Compound & Symmetry & Case & Functional & Remark & Result \\
\hline
a-InGaZnO4 at a low density of 5.53 g/cm³ & - & O atom (neighbours Ga at 1.81 Å (which has 4 O), Zn at 2.11 Å (4 O), In at 2.24 Å (4 O), In at 2.49 Å (5 O); 2.14 Å from the defect) at an O vacancy (charge +2; the missing O was bonded to 2 In and 1 Ga; nearest metals In at 2.2 Å, Ga at 2.3 Å, In at 2.4 Å, In at 3.3 Å and Ga at 3.6 Å), broadening of 1 eV, energy axis shifted so the ZnO peak matches experiment & LAK with a full core hole on r²SCAN geometries & not checked against measurements; a learned potential made the glass & peak cross-section of the O K-edge absorption (1st of 5 peaks) 1.09 Mb; peak cross-section of the O K-edge absorption (2nd of 5 peaks) 1.04 Mb; peak cross-section of the O K-edge absorption (3rd of 5 peaks) 0.67 Mb; peak cross-section of the O K-edge absorption (4th of 5 peaks) 0.40 Mb; peak cross-section of the O K-edge absorption (5th of 5 peaks) 0.41 Mb \\
an O vacancy holding one H in amorphous In-Ga-Sn oxide (In:Ga:Sn = 1:1:1) & - & - & HSE06 (relaxed in HSE06) & a learned potential made the glass; not checked against measurements & standard deviation over sites of the reaction energy per H of filling the vacancy from H2 gas (charge 0 when empty and +1 when filled, Fermi level at the conduction band minimum) 0.49 eV; standard deviation over sites of the reaction energy per H of filling the vacancy from H2 gas (charge +2 when empty and +1 when filled, Fermi level at the conduction band minimum) 0.35 eV \\
4H-SiC & P63mc, hexagonal & Si-on-C antisite defect adjacent to an O interstitial defect (Si_C–O_i), ground-state configuration in each charge state & HSE06 hybrid DFT & not checked against measurements & lowest principal value of the elastic dipole (positive if it expands the crystal) (charge 0) 26.3 eV; middle principal value of the elastic dipole (positive if it expands the crystal) (charge 0) 28.0 eV; highest principal value of the elastic dipole (positive if it expands the crystal) (charge 0) 43.5 eV \\
amorphous phase of In-Ga-Zn-O with 1:4:1 cation stoichiometry & - & Ga atom (with a share of the trapped electrons; neighbours O at 1.86, 1.87 and 2.00 Å; nearest metal Ga at 2.47 Å; 1.52 Å from the defect) at an O vacancy (charge 0; the missing O was bonded to 3 Ga; nearest metals Ga at 1.5 Å, Ga at 1.7 Å, Ga at 2.5 Å, Ga at 3.3 Å and Ga at 3.5 Å) & r²SCAN ΔSCF & not checked against measurements; a learned potential made the glass & core-level Ga 2p binding-energy shift (relative to its element's mean in the defect-free film) -0.40 eV \\
GeO2 in the amorphous state & - & one H2O molecule, at the transition state in the bottleneck of one simulation cell, centered 2.72 Å from the nearest atom of the unperturbed glass, shortest contact H···O 1.99 Å & r²SCAN+rVV10 & a learned potential made the glass; what the saddle joins is unconfirmed; one of the path's saddles is unconfirmed, so the barrier may be too low; a lower path may be missing & harmonic wavenumber of the guest with the glass held still (7th highest mode) 160 cm-1; harmonic wavenumber of the guest with the glass held still (8th highest mode) 120 cm-1 \\
Ti3SiC2 & P63/mmc, hexagonal & Nb at the Si position (Nb_Si) & optB86b-vdW on r²SCAN geometries & not checked against measurements & solution energy (against bulk Nb and bulk Si) 1.65 eV \\
reaction MoF5(g) + 13/4 SiH3N(CH3)2(g) → MoSi2(s) + 5/4 SiF4(g) + 13/4 HN(CH3)2(g) + 13/4 H2(g), per MoF5 consumed & - & - & r²SCAN+rVV10//rev-vdW-DF2 & this method missed its lab check, putting depositions too far uphill & electronic reaction energy -7.07 eV; reaction free energy with each gas at 1 bar (200 °C) -8.44 eV; reaction free energy with each gas at 1 bar (300 °C) -8.74 eV; reaction free energy with each gas at 1 bar (400 °C) -9.05 eV \\
GaAl3P4 & P-43m & interstitial Ru, an ordered alloy & r2SCAN meta-GGA & - & Bader charge of the Ru atom (defect charge +2) -0.11 e; Bader charge of the Ru atom (defect charge +1) -0.26 e; Bader charge of the Ru atom (defect charge 0) -0.42 e; Bader charge of the Ru atom (defect charge -2) -1.06 e \\
the reaction NiCp(NO)* + H* → Ni(NO)* + CpH* on Ni/Si-terminated NiSi(111) precovered with 2.6 H per nm² & - & 1.16 nm² cell & r²SCAN+rVV10//rev-vdW-DF2 & the same calculation in rev-vdW-DF2 missed its lab check on clean surfaces' barriers; the layer rearranges into a higher form than its reference, and a lower one may exist; a lower path, on which other bonds change too, may exist; the clean surface's value is doubtful; only an estimate, as no saddle converged; further bonds break past the saddle & energy of the transition state less that on the clean surface, both relative to the gas 0.98 eV \\
α-cristobalite SiO2(101) surface with 2.4 trimethylsiloxy and 2.4 OH groups per nm² & - & band of the antisymmetric deformation of CH3 bonded to Si (10 modes per cell) at the reacting site after the step O-H* + SiMe3(NMe2) → O-SiMe3* + HNMe2, 1.6 nm² per periodic cell & DFT (PBEsol) & not checked against measurements; one of several forms of this termination; the product may have lower forms & infrared intensity (per cell, field normal to the surface) 9.1 km/mol \\
V_O–2F complex near the Al2O3/Al0.25Ga0.75N(0001) interface & - & interface 1 between Al0.25Ga0.75N (Ga face, (0001)) and amorphous Al2O3, 0.8 Å into the Al2O3 & r2SCAN meta-GGA & one site in one model; a nearby site is lower; a lower state of another sort isn't counted; a lower structure may be missing; not checked against measurements & binding energy (positive if bound) relative to 2 separate atoms of interstitial F 5.2 Å into the amorphous Al2O3 (Fermi level at the VBM of Al0.25Ga0.75N) 1.86 eV; binding energy (positive if bound) relative to 2 separate atoms of interstitial F 5.2 Å into the amorphous Al2O3 (Fermi level at mid-gap of Al0.25Ga0.75N) 1.86 eV \\
elementary step HCOOH(ads) → CHOH(ads) + O(ads) on Mo(110) at a toluene precoverage of 1.1 nm⁻² & - & slab cell with a surface area of 1.75 nm² & RPBE//rev-vdW-DF2 & - & activation barrier from the adsorbed reactant 0.53 eV; reverse activation barrier from the separately adsorbed products 1.55 eV \\
amorphous In-Ga oxide (In:Ga = 2:1) & - & O atom (of a hydroxyl; neighbours In at 2.09 Å (which has 4 O), In at 2.35 Å (7 O), In at 2.53 Å (6 O); H at 0.974 Å; 0.97 Å from the defect) at interstitial H (charge -1; as a hydroxyl; nearest metals Ga at 2.3 Å, In at 2.4 Å, In at 2.5 Å, In at 2.7 Å and In at 2.8 Å) & HSE06 on r²SCAN geometries & such values missed their lab check; a learned potential made the glass; it may ionize in a larger cell; metals trap two of the electrons, and in HSE06 such forms are almost never as stable as charge +1; the sign means little, as η is near 1 & quadrupole coupling C_Q of ¹⁷O -3.52 MHz; field-gradient asymmetry η 0.99 \\
AlN & P63mc & ordered alloy with O on 1 of 8 N sites, wurtzite structure, neutral Al8N7O cell of symmetry P1, in tension along [0001], other stresses relaxed & DFT (PBEsol) & may be of another magnetic state; the cell distorts with no load, and only one orientation of that was followed; a metastable form, as the cell has a lower one with no load & true tensile stress (at 1% tensile strain) 2.95 GPa; true tensile stress (at 2.5% tensile strain) 7.54 GPa; true tensile stress (at 5% tensile strain) 15.2 GPa; true tensile stress (at 7.5% tensile strain) 22.4 GPa; true tensile stress (at 8.8% tensile strain) 25.6 GPa; true tensile stress (at 10% tensile strain) 27.9 GPa \\
isolated Au adatom at the A-type step (square microfacet) of Pd(111) & - & - & r²SCAN+rVV10 & the slab's magnetism may be an artefact & energy at the step's foot relative to the terrace -0.772 eV \\
amorphous In-Ga-Zn oxide (In:Ga:Zn = 2:3:1) & - & Ga atom (bonded to 5 O; 2.82 Å from the defect) at interstitial H (charge +1; as a hydroxyl; nearest metals Ga at 2.4 Å, Ga at 2.6 Å, In at 2.7 Å, Ga at 2.8 Å and Ga at 3.0 Å) & HSE06 on r²SCAN geometries & such values missed their lab check; a learned potential made the glass & quadrupole coupling C_Q of ⁷¹Ga 11.0 MHz \\